Computed values

formula  symmetry  system  theory  remark  result
amorphous Si3N4 film surface with NH2 and NH site densities of 4.3 and 4.3 nm⁻², respectively  -  reaction [C2H3O2]* + Hf(MeCp)2Me(OMe) → Me* + [C2H3O2]Hf(MeCp)2(OMe) (Hf(MeCp)2Me(OMe) = methoxo(methyl)bis(methylcyclopentadienyl)hafnium) at a full inhibitor layer of acetic acid (bound by AcOH + NH2* → C2H3O2* + NH3; 4.3 per nm²), cell footprint 1.16 nm²  rev-vdW-DF2//r²SCAN+rVV10  not checked against measurements; its edge-sharing tetrahedra may be unusually reactive; one patch of a glass that a learned potential made; the separated products may be too high; the slab has a lower form  ΔE_rxn (separated reactants → separated products) -0.52 eV
the bcc Mo(001) / 15.1 O atoms per nm² / bcc Mo(001) junction  -  listed from the bottom up, close-packed rows parallel  PBEsol + Landauer transport  the same calculation in r2SCAN missed its lab check on sharp joins of pure metals; an idealized interface; a lower structure may exist  Sharvin-corrected specific resistance 2.14 fΩ m²; average electron reflection coefficient 73.2 %; G/A (Landauer) 0.3419 ×10¹⁵ S/m²
CH3CCH adsorbed on Al/Sc-terminated Al3Sc(111)  -  -  rev-vdW-DF2  this method missed its lab check on binding energies  harmonic Gibbs free energy of adsorption at 10 Pa and 200 °C -0.94 eV; harmonic Gibbs free energy of adsorption at 10 Pa and 300 °C -0.68 eV; harmonic Gibbs free energy of adsorption at 10 Pa and 400 °C -0.43 eV
prereaction complex for gas-phase formation of Ti(HCOO)Br3 and HBr from TiBr4 and HCOOH by protonolysis  -  in the singlet electronic state  ωB97M-V//ωB97X-D3(BJ)  not checked against measurements  enthalpy at 298 K with respect to the infinitely separated reactants -33.9 kJ/mol
NH3(a) → NH2(a) + H(a) on HfN(100)-Hf/N  -  -  r²SCAN+rVV10//rev-vdW-DF2  the same calculation in rev-vdW-DF2 missed its lab check; the program warned about an electronic state  activation barrier relative to the adsorbed reactant 0.99 eV; transition-state energy referenced to the vapor-phase reactant -0.18 eV
amorphous phase of In-Ga-Zn-O with 1:1:2 cation stoichiometry  -  Zn atom (neighbours O at 1.96, 1.98, 1.99 and 2.07 Å; nearest metal In at 2.98 Å; 2.23 Å from the defect) at an O vacancy (charge +1; the missing O was bonded to 1 Ga and 3 Zn; nearest metals Ga at 1.8 Å, Zn at 2.1 Å, Zn at 2.2 Å, Zn at 2.2 Å and In at 2.9 Å)  LAK on r²SCAN geometries  a learned potential made the glass; it may ionize in a larger cell; this form is never the stable one in HSE06  site-projected s spin magnetisation (PAW sphere) 0.003 electrons; p-electron spin moment of the atom within its PAW sphere 0.003 electrons; d-orbital spin population in the atom's PAW sphere 0.008 electrons
alpha-GeTe  R3m  interstitial Pt  r²SCAN+rVV10  -  closest platinum–germanium distance, charge state 0 2.46 Å
F-covered Ti(0001) (7.6 F atoms per nm² on the terrace)  -  etch step *TiF + *F → TiF2(g) (the Ti is an adatom, and takes F from the terrace), simulation cell with a 1.19 nm² cross-section parallel to the surface  r²SCAN+rVV10  its electronic state is in doubt; r2SCAN+rVV10's magnetism here may be an artefact; the initial surface has a lower form; the open-shell product is less sure  zero-point correction to the reaction energy to the separated products -0.06 eV
amorphous In-Ga-Zn oxide (In:Ga:Zn = 2:1:2)  -  O atom (bonded to 3 In and 1 Ga; 2.82 Å from the defect) at interstitial H (charge -1; as H on metal; nearest metals Zn at 1.8 Å, In at 1.8 Å, Zn at 3.0 Å, Ga at 3.0 Å and In at 3.0 Å)  r2SCAN  such values missed their lab check; a learned potential made the glass; usually not the lowest form at this charge; includes a lasting rearrangement of the glass  ¹⁷O quadrupolar coupling constant C_Q -2.63 MHz; electric field gradient asymmetry parameter 0.61
an O vacancy near the interface of Si4O5N2 on Si(001)  -  0.3 Å into the amorphous Si4O5N2 from interface 1, total charge 0, reaction: Si-Si + H2 → Si-H + H-Si  HISS + transition-state theory with a kT/h prefactor  one path at one site in one model; not checked against measurements  log10 k_f (k_f in s⁻¹, ZPE-corrected) at 125 °C -5.9; log10 k_f (k_f in s⁻¹, ZPE-corrected) at 400 °C 2.0; common logarithm of the zero-point-corrected back-reaction rate in s⁻¹ at 125 °C -18.0; common logarithm of the zero-point-corrected back-reaction rate in s⁻¹ at 400 °C -5.1
amorphous Ga-Zn oxide (Ga:Zn = 5:1)  -  12 Zn atoms, defect-free, quenched sample 2  r2SCAN  such values missed their lab check; a learned potential made the glass  average magnitude of the ⁶⁷Zn quadrupole coupling constant C_Q over all Zn atoms 23.1 MHz; ⟨abs(C_Q)⟩ of ⁶⁷Zn over the 8 sites with 4 Zn–O bonds each 25.3 MHz; ⟨abs(C_Q)⟩ of ⁶⁷Zn over the 4 sites with 5 Zn–O bonds each 18.6 MHz
organosilicate glass (SiCOH) with CH3/Si = 2/3 (Si27C18O45H54 model)  -  reaction Si-CH3 + CH3OH → Si-OCH3 + CH4 of one molecule with one Si-CH3 bond, representative scissile bond of 1.85 Å, attacked Si center bearing 3 O and 1 C, departing C bearing 3 H and 1 Si, angled 111°, 111° and 111° from that bond  PBE0-D3(BJ) on r²SCAN+rVV10 geometries  the same calculation in r2SCAN+rVV10 missed its lab check on reaction energies; the glass is a bond-switching model  reaction energy ΔE (from the isolated molecule and bare glass, byproduct released as gas, negative if favorable) -1.16 eV
wurtzite GaN with Be on 12.5% of the cation sites and Si on 12.5% of the cation sites  -  stress-free, one quasi-random Ga36Be6Si6N48 cell  r²SCAN+rVV10  -  effective coordination of Ga atoms 3.9; d_mean(Ga), bond length 1.933 Å; effective coordination of Si atoms 3.9; d_mean(Si), bond length 1.771 Å; effective coordination of Be atoms 3.8; d_mean(Be), bond length 1.793 Å
gas-phase dissociative ionization e⁻ + SiEtF2 → SiF2 + C2H5⁺ + 2 e⁻  -  -  CCSD(T)//ωB97X-D3(BJ)  not checked against measurements  0 K thermochemical threshold energy 9.69 eV
reaction RuCl2(CO)3(g) + H2(g) → Ru(s) + 3 CO(g) + 2 HCl(g)  -  -  optB88-vdW//rev-vdW-DF2  this method missed its lab check, putting depositions too far uphill  electronic reaction energy ΔE_r 2.29 eV; reaction free energy ΔG(T = 200 °C, p_i = 1 bar for each gas) 0.13 eV; reaction free energy ΔG(T = 300 °C, p_i = 1 bar for each gas) -0.29 eV; reaction free energy ΔG(T = 400 °C, p_i = 1 bar for each gas) -0.69 eV
wurtzite AlN  P63mc, #186  lithium at the aluminum position, in the q = -2 charge state  PBEsol  -  nearest-neighbor Li–N distance (3 N atoms) 2.00 Å; Li–N stretching force constant for the 3 nearest N neighbors 2.1 eV/Å²; d(Li–N) for the 4th nearest N atom 2.05 Å; bond-stretching force constant k between Li and its 4th closest N atom 1.4 eV/Å²
H-passivated GaN(000-1)  -  reaction H* → H(g) (desorption of a radical) at a surface N atom, 0.75 ML H coverage, 1.05 nm² surface cell  r²SCAN+rVV10  -  length of the N-H bond before it breaks 1.02 Å
gaseous Te(SiH3)⁺  -  triplet, cation of: (silyl)tellurium  ωB97X-D3(BJ)  -  Hirshfeld charge of the tellurium atom 0.65 e; total charge of the silyl moiety in the Hirshfeld scheme 0.35 e; net Hirshfeld spin population at the Te site 1.88; integrated Hirshfeld spin density on the silyl group 0.12
PSG with a 1:8 P:Si atomic ratio (modeled as Si32P4O74)  -  reaction Si-O + HBr → Si-Br + H-O of one molecule with one Si-O bond, one typical bond, r = 1.61 Å, θ(Si–O–Si) = 158°, nearest neighbors of attacked Si: 4 O, of leaving O: 2 Si  r²SCAN on r²SCAN+rVV10 geometries  not checked against measurements; the glass is a bond-switching model  energy of the pre-reaction complex relative to the gas-phase molecule and the bare glass 0.15 eV
Si(111) with one H bonded to every outermost Si atom  -  etch step (*Si)Ge(OH)3 + HF(g) + H2O(g) → *SiH + GeF(OH)3(g) + H2O(g) (HF breaking the last Ge-Si back bond, with H2O as the proton's relay), simulation cell with a 1.15 nm² cross-section parallel to the surface  r²SCAN+rVV10  this method missed its lab check on barriers  barrier height measured from the adsorbed state 2.26 eV; apparent activation barrier relative to the separated reactants 1.06 eV; reverse barrier height referenced to the adsorbed products 1.90 eV
acidic Si–C hydrolysis (cluster: Si(OH)2F-CH3, model for: low-k SiCOH, etchant: aq. H3O⁺)  -  extra explicit waters: 3, etchant: 1 M, mechanism: associative  ωB97M-V/SMD//B3LYP-D4  this method missed its lab check; probably too high, as the hydronium must stay beside the bond  gas-phase electronic energy term in the Gibbs free energy barrier ΔG‡ at 25 °C 122.2 kJ/mol; implicit solvation contribution to the free energy barrier at 25 °C 4.7 kJ/mol; ZPE correction to the activation free energy at 25 °C 7.0 kJ/mol; thermal enthalpy correction to ΔG‡ (excluding ZPE) at 25 °C -5.7 kJ/mol; contribution of the entropy of activation to ΔG‡ at 25 °C (−TΔS‡) 64.6 kJ/mol
amorphous HfO2 surface with OH at an areal density of 6.7 nm⁻²  -  C atom (bonded to H and 2 C; one of 3 alike) of intact adsorbed pyridine, areal coverage of 0.84 per square nanometer  HSE06 ΔSCF on r²SCAN+rVV10 geometries  its lab check passed, but had no case like this; one small patch, and a learned potential made the glass  C 1s BE (vs. E_vac of the adsorbate-free surface, one-point calibration to experiment) 290.04 eV
clean copper (100) surface  -  ordered monolayer of the thiol C4H10S (R-SH → RS* + ½ H2, R = butyl), 5.26 molecules per square nanometre, with 2 in the computational cell  rev-vdW-DF2  not checked against measurements  work function Φ of the uncoated substrate 4.82 eV
the gas-phase dissociation GeH3I → GeH3 + I  -  -  B2GP-PLYP-D3(BJ)//ωB97X-D3(BJ)  not checked against measurements  bond dissociation energy at 0 K 2.85 eV
alpha-Al2O3  R-3c, #167  osmium at the aluminum position, N↑ − N↓ equivalent to 1 μB at q = -4 and 2 μB at q = -5, higher-lying local minimum at q = -4  DD-r²SCAN  one charge is never the lowest (negative U); the same atoms are lower as another defect; an unsure charge correction  mass-weighted atomic displacement between the relaxed -4 and -5 charge states 4.30 amu^½ Å; largest atom displacement on changing charge state, -4/-5 0.27 Å
gaseous SbS  -  name: antimony monosulfide  B2GP-PLYP-D3(BJ)//ωB97X-D3(BJ)  not checked against measurements  vertical ionization energy 7.56 eV; adiabatic ionisation energy 7.61 eV; EA_vert 1.52 eV; EA_adiab 1.70 eV
amorphous In-Zn oxide (In:Zn = 2:1)  -  O atom (bonded to 2 In and 2 Zn; 3.39 Å from the defect) at an O vacancy (charge 0; the missing O was bonded to 3 In; nearest metals In at 1.4 Å, In at 2.1 Å, In at 2.4 Å, In at 3.3 Å and In at 3.3 Å)  LAK on r²SCAN geometries  such values missed their lab check; a learned potential made the glass  ¹⁷O quadrupolar coupling constant C_Q 2.37 MHz
adsorbed AlH3 on Al/Rh-terminated RhAl(110)  -  -  rev-vdW-DF2  this method missed its lab check on binding energies  harmonic Gibbs free energy of adsorption at 10 Pa and 200 °C -2.10 eV; harmonic Gibbs free energy of adsorption at 10 Pa and 300 °C -1.88 eV; harmonic Gibbs free energy of adsorption at 10 Pa and 400 °C -1.66 eV
OH-containing amorphous SiO2 (OH/Si molar ratio 1/6, cell composition Si36O75H6)  -  one NH3 molecule, lowest-energy solute site in one amorphous cell, centred 2.4 Å from the nearest atom of the solute-free host, minimum solute–host separation r(N–H) = 1.62 Å  r²SCAN+rVV10  not checked against measurements; the glass is a bond-switching model  ΔE_sol (free gas → dissolved state, negative if exothermic) -0.87 eV; zero-point vibrational energy (ZPVE) correction to the solution energy 0.11 eV
low-density a-InGaZnO4 model with ρ = 5.24 g·cm⁻³  -  O atom (bonded to 2 In, 1 Ga and 1 Zn; 2.76 Å from the defect) at an O vacancy (charge +2; the missing O was bonded to 1 In, 1 Ga and 2 Zn; nearest metals In at 2.3 Å, Zn at 2.4 Å, Zn at 2.5 Å, Ga at 2.8 Å and Zn at 3.4 Å)  LAK on r²SCAN geometries  such values missed their lab check; a learned potential made the glass  ¹⁷O quadrupolar coupling constant C_Q -2.77 MHz
SiO2  P3121, #152  low-quartz structure, tension ∥ [2-1-10], all other σ_ij = 0  PBEsol  the same calculation in r2SCAN missed its lab check; in r2SCAN an instability sets in before the peak; the crystal gives way abruptly  ideal tensile strength (first maximum of the true stress) 45.2 GPa
N(CH3)2 overlayer on CsCl-structured RuSi(110) with both Ru and Si exposed  -  0.97 nm² of surface per periodic cell  r²SCAN+rVV10//rev-vdW-DF2  not checked against measurements; the surface itself rearranges  average formation energy per adsorbate at a coverage of 6.2 nm⁻², relative to gas-phase CH4, NH3 and H2 2.35 eV